DFT results

## Ba2SrTcO6 (space group P21/c)
r2SCAN meta-GGA results
states at the Fermi level per eV per atom of its element (Ba 5d): 0.037
states at the Fermi level per eV per atom of its element (Sr 4d): 0.051
states at the Fermi level per eV per atom of its element (Tc 4d): 0.94
states at the Fermi level per eV per atom of its element (O 2p): 0.11

## WMo3 (space group P4/mmm)
r2SCAN meta-GGA results
states at the Fermi level per eV per atom of its element (W 5d): 0.32
states at the Fermi level per eV per atom of its element (Mo 4d): 0.48

## BaCuIn (space group Pnma)
r2SCAN meta-GGA results
states at the Fermi level per eV per atom of its element (Ba 5d): 0.25
states at the Fermi level per eV per atom of its element (Cu 3d): 0.028
states at the Fermi level per eV per atom of its element (In 5s): 0.019
states at the Fermi level per eV per atom of its element (In 5p): 0.20

## Zr3PdN (space group Cmcm)
r2SCAN meta-GGA results
states at the Fermi level per eV per atom of its element (Zr 4d): 0.66
states at the Fermi level per eV per atom of its element (Pd 4d): 0.20
states at the Fermi level per eV per atom of its element (N 2p): 0.060

## NbFeAs (space group Pnma)
r2SCAN meta-GGA results
states at the Fermi level per eV per atom of its element (Nb 4d): 0.76
states at the Fermi level per eV per atom of its element (Fe 3d): 0.71
states at the Fermi level per eV per atom of its element (As 4s): 0.014
states at the Fermi level per eV per atom of its element (As 4p): 0.10

## La4SnPS2 (space group P2/m)
r2SCAN+rVV10 results
states at the Fermi level per eV per atom of its element (La 5d): 0.47
states at the Fermi level per eV per atom of its element (La 4f): 0.083
states at the Fermi level per eV per atom of its element (Sn 5s): 0.001
states at the Fermi level per eV per atom of its element (Sn 5p): 0.32
states at the Fermi level per eV per atom of its element (P 3p): 0.062
states at the Fermi level per eV per atom of its element (S 3p): 0.056

## Zr4SnC2S (space group P-6m2)
r2SCAN meta-GGA results
states at the Fermi level per eV per atom of its element (Zr 4d): 0.55
states at the Fermi level per eV per atom of its element (Sn 5s): 0.052
states at the Fermi level per eV per atom of its element (Sn 5p): 0.40
states at the Fermi level per eV per atom of its element (C 2p): 0.077
states at the Fermi level per eV per atom of its element (S 3p): 0.051

## Sr2Co3RuGe4 (space group P-4m2)
r2SCAN meta-GGA results
states at the Fermi level per eV per atom of its element (Sr 4d): 0.20
states at the Fermi level per eV per atom of its element (Co 3d): 0.46
states at the Fermi level per eV per atom of its element (Ru 4d): 0.57
states at the Fermi level per eV per atom of its element (Ge 4s): 0.031
states at the Fermi level per eV per atom of its element (Ge 4p): 0.21

## EuHfGe2O7 (space group C2)
r2SCAN meta-GGA results
states at the Fermi level per eV per atom of its element (Eu 5d): 0.005
states at the Fermi level per eV per atom of its element (Eu 4f): 1.45
states at the Fermi level per eV per atom of its element (Hf 5d): 0.007
states at the Fermi level per eV per atom of its element (Ge 4s): 0.002
states at the Fermi level per eV per atom of its element (Ge 4p): 0.001
states at the Fermi level per eV per atom of its element (O 2p): 0.002

## In15SnBi4 (space group P4/mmm)
r2SCAN+rVV10 results
states at the Fermi level per eV per atom of its element (In 5s): 0.13
states at the Fermi level per eV per atom of its element (In 5p): 0.26
states at the Fermi level per eV per atom of its element (Sn 5s): 0.061
states at the Fermi level per eV per atom of its element (Sn 5p): 0.53
states at the Fermi level per eV per atom of its element (Bi 6s): 0.036
states at the Fermi level per eV per atom of its element (Bi 6p): 0.45

## Sc4PdAl3 (space group P4/mmm)
r2SCAN meta-GGA results
states at the Fermi level per eV per atom of its element (Sc 3d): 0.48
states at the Fermi level per eV per atom of its element (Pd 4d): 0.17
states at the Fermi level per eV per atom of its element (Al 3p): 0.15

## Cu7Ag2Au2 (space group P-1)
r2SCAN meta-GGA results
states at the Fermi level per eV per atom of its element (Cu 3d): 0.093
states at the Fermi level per eV per atom of its element (Ag 4d): 0.045
states at the Fermi level per eV per atom of its element (Au 5d): 0.079

## CaNiSi (space group C2/m)
r2SCAN meta-GGA results
states at the Fermi level per eV per atom of its element (Ca 3d): 0.44
states at the Fermi level per eV per atom of its element (Ni 3d): 0.48
states at the Fermi level per eV per atom of its element (Si 3p): 0.36

## LaMgRuIn3 (space group Pmma)
r2SCAN meta-GGA results
states at the Fermi level per eV per atom of its element (La 5d): 0.62
states at the Fermi level per eV per atom of its element (La 4f): 0.088
states at the Fermi level per eV per atom of its element (Ru 4d): 0.67
states at the Fermi level per eV per atom of its element (In 5s): 0.038
states at the Fermi level per eV per atom of its element (In 5p): 0.41

## YNiSi (space group Pnma)
r2SCAN meta-GGA results
states at the Fermi level per eV per atom of its element (Y 4d): 0.52
states at the Fermi level per eV per atom of its element (Ni 3d): 0.59
states at the Fermi level per eV per atom of its element (Si 3p): 0.42

## La2Ni4AlGe3 (space group P-4m2)
r2SCAN meta-GGA results
states at the Fermi level per eV per atom of its element (La 5d): 0.77
states at the Fermi level per eV per atom of its element (La 4f): 0.077
states at the Fermi level per eV per atom of its element (Ni 3d): 0.68
states at the Fermi level per eV per atom of its element (Al 3p): 0.54
states at the Fermi level per eV per atom of its element (Ge 4s): 0.024
states at the Fermi level per eV per atom of its element (Ge 4p): 0.46

## Zr4RhZn (space group P4/mmm)
r2SCAN meta-GGA results
states at the Fermi level per eV per atom of its element (Zr 4d): 0.64
states at the Fermi level per eV per atom of its element (Rh 4d): 0.57
states at the Fermi level per eV per atom of its element (Zn 3d): 0.012

## 6H-perovskite NaBa3Ru2O9
r2SCAN meta-GGA results
states at the Fermi level per eV per atom of its element (Ba 5d): 0.053
states at the Fermi level per eV per atom of its element (Ru 4d): 0.90
states at the Fermi level per eV per atom of its element (O 2p): 0.27

## Ca3La3Au4 (space group Amm2)
r2SCAN meta-GGA results
states at the Fermi level per eV per atom of its element (Ca 3d): 0.49
states at the Fermi level per eV per atom of its element (La 5d): 1.57
states at the Fermi level per eV per atom of its element (La 4f): 0.15
states at the Fermi level per eV per atom of its element (Au 5d): 0.060

## AgSnP14 (space group Pnma)
r2SCAN meta-GGA results
states at the Fermi level per eV per atom of its element (Ag 4d): 0.12
states at the Fermi level per eV per atom of its element (Sn 5s): 0.24
states at the Fermi level per eV per atom of its element (Sn 5p): 0.66
states at the Fermi level per eV per atom of its element (P 3p): 0.19

## Zr5BiAs2 (space group I4/mcm)
r2SCAN meta-GGA results
states at the Fermi level per eV per atom of its element (Zr 4d): 0.68
states at the Fermi level per eV per atom of its element (Bi 6s): 0.009
states at the Fermi level per eV per atom of its element (Bi 6p): 0.053
states at the Fermi level per eV per atom of its element (As 4s): 0.008
states at the Fermi level per eV per atom of its element (As 4p): 0.083

## Rh2NbSi (space group P4/mmm)
r2SCAN meta-GGA results
states at the Fermi level per eV per atom of its element (Rh 4d): 0.34
states at the Fermi level per eV per atom of its element (Nb 4d): 0.79
states at the Fermi level per eV per atom of its element (Si 3p): 0.057

## ScNi4Cu2 (space group I4/mmm)
r2SCAN meta-GGA results
states at the Fermi level per eV per atom of its element (Sc 3d): 0.32
states at the Fermi level per eV per atom of its element (Ni 3d): 0.72
states at the Fermi level per eV per atom of its element (Cu 3d): 0.13

## Ru3Ir5 (space group I-4m2)
r2SCAN meta-GGA results
states at the Fermi level per eV per atom of its element (Ru 4d): 1.02
states at the Fermi level per eV per atom of its element (Ir 5d): 0.71

## Ce2Rh3Bi5 (space group Cmc21)
r2SCAN meta-GGA results
states at the Fermi level per eV per atom of its element (Ce 5d): 0.27
states at the Fermi level per eV per atom of its element (Ce 4f): 0.46
states at the Fermi level per eV per atom of its element (Rh 4d): 0.41
states at the Fermi level per eV per atom of its element (Bi 6s): 0.053
states at the Fermi level per eV per atom of its element (Bi 6p): 0.27

## Pd2CuAu (space group P4/mmm)
r2SCAN meta-GGA results
states at the Fermi level per eV per atom of its element (Pd 4d): 0.57
states at the Fermi level per eV per atom of its element (Cu 3d): 0.25
states at the Fermi level per eV per atom of its element (Au 5d): 0.13

## La3CoBi (space group Pnma)
r2SCAN+rVV10 results
states at the Fermi level per eV per atom of its element (La 5d): 0.62
states at the Fermi level per eV per atom of its element (La 4f): 0.060
states at the Fermi level per eV per atom of its element (Co 3d): 0.16
states at the Fermi level per eV per atom of its element (Bi 6s): 0.008
states at the Fermi level per eV per atom of its element (Bi 6p): 0.11

## MnFeIrSi (space group F-43m)
r2SCAN meta-GGA results
states at the Fermi level per eV per atom of its element (Mn 3d): 0.38
states at the Fermi level per eV per atom of its element (Fe 3d): 0.70
states at the Fermi level per eV per atom of its element (Ir 5d): 0.31
states at the Fermi level per eV per atom of its element (Si 3p): 0.14

## Y2RhPd (space group P4/mmm)
r2SCAN meta-GGA results
states at the Fermi level per eV per atom of its element (Y 4d): 0.53
states at the Fermi level per eV per atom of its element (Rh 4d): 0.61
states at the Fermi level per eV per atom of its element (Pd 4d): 0.15

## Ba8Bi6O21 (space group P-1)
r2SCAN meta-GGA results
states at the Fermi level per eV per atom of its element (Ba 5d): 0.007
states at the Fermi level per eV per atom of its element (Bi 6s): 0.14
states at the Fermi level per eV per atom of its element (Bi 6p): 0.022
states at the Fermi level per eV per atom of its element (O 2p): 0.13

## Pu3CSb (space group Pm-3m)
r2SCAN meta-GGA results
states at the Fermi level per eV per atom of its element (Pu 6d): 0.33
states at the Fermi level per eV per atom of its element (Pu 5f): 2.74
states at the Fermi level per eV per atom of its element (C 2p): 0.052
states at the Fermi level per eV per atom of its element (Sb 5s): 0.050
states at the Fermi level per eV per atom of its element (Sb 5p): 0.25

## La3Rh4Ga4 (space group C2/m)
r2SCAN meta-GGA results
states at the Fermi level per eV per atom of its element (La 5d): 0.69
states at the Fermi level per eV per atom of its element (La 4f): 0.094
states at the Fermi level per eV per atom of its element (Rh 4d): 0.41
states at the Fermi level per eV per atom of its element (Ga 4s): 0.046
states at the Fermi level per eV per atom of its element (Ga 4p): 0.61